Simulation summary

Formula  Symmetry  Case  Functional  Defect formation energy E^f for a mid-gap Fermi level [eV]
CuBSe2  Pna2_1, #33  Pm_Cu, defect formation energy minimized over growth conditions  r2SCAN with HSE06 band edges  5.18